With HSE06@PBE, we obtain for a scheelite-type O4SiZr(001) slab (8.0 Å thick film) an electron affinity (EA) of 2.55 eV.

With GGA-PBEsol, we obtain for a Cu-for-Li substitution (Cu_Li) in Hg3Li (space group P63/mmc) (1-in-6 doping, with +1.2% equibiaxial strain parallel to (0001)) a ΔE_sub of 1.66 eV.

Calculations on the (110) surface of HfZr2CN2 (space group I4mm) (4.6 Å film) with GGA-PBE yield a DOS near E_F (about ±0.2 eV) of 0.400 states/eV per atom.

Calculations on an orthorhombic PtSi(010) slab (space group Pnma) (3.6 Å thick film) with GGA-PBE yield a mean NN distance of 2.442 Å, a z_max − z_min of the slab's atomic positions of 2.624 Å and a shortest nearest-neighbor distance of 2.442 Å.

With r²SCAN+D3(BJ), we obtain for a vanadium-for-Ti substitution in S4SnTi (space group P-3m1) (on 1 of 4 sublattice sites) a largest atomic spin magnetic moment of 1.173 Bohr magnetons.

With PET-MAD-S 1.6 (machine-learned potential), we obtain for CSi7 (space group P3m1) an average volume per atom of 17.6 Å³ per atom.

Calculations on a K2S3(100) slab (space group Cmc21) (10.7 Å thick film) with GGA-PBEsol yield an ionization potential (IP) of 4.75 eV.

Calculations on an I-for-Te substitution (I_Te) (next to 4 Cd and 2 Mn) in CdMnTe2 (space group Cmmm) (on 1 of 16 sublattice sites) with SevenNet-l3i5 (machine-learned potential) yield a ΔE_sub of -0.25 eV.

Calculations on a neutral Cs vacancy (V_Cs) in CaCsH3 (space group R-3m) (-1% biaxial strain in the (111) plane of the ordered structure, 45-atom supercell) with HSE (remark: doubtful) yield a total spin magnetic moment of the cell of 1 Bohr magnetons.

Calculations on GeN2OSi (space group P21) with PBE+D3(BJ) (remark: doubtful: it includes the strain energy of another functional's geometry) yield a ΔE_f of -1.11 eV per atom.

With r²SCAN, we obtain for GeSi4Sn (space group C2221) a ΔE_f of 0.09 eV per atom.

Calculations on a hexagonal diamond Si(11-20) slab (space group P63/mmc) (d_slab = 3.8 Å, hydrogen termination) with GGA-PBEsol yield an electron affinity (EA) of 2.65 eV.